Computed values

According to DFT-r2SCAN, a Si dangling bond (backed by one Ge, one O and one Si) with added CH3 near the interface of HfO2/SiO2 on Si0.75Ge0.25(001) strained to Si (0.6 Å into the Si0.75Ge0.25 from interface 1, the upper (001) face of Si0.75Ge0.25 against SiO2) (remark: one site in one model; shallow levels aren't counted; a lower structure may be missing) has a stable charge across the gap of Si0.75Ge0.25 of 0.00 e. According to TASK, a Si vacancy near the interface of SiO2 on Si0.75Ge0.25(001) strained to Si (0.6 Å into the Si0.75Ge0.25 from interface 2, at a site bonded to 2 O + 2 Si) (remark: one site in one model; shallow levels aren't counted; includes a wider rearrangement of the stack) has a stable charge across the gap of Si0.75Ge0.25 of 0.00 e.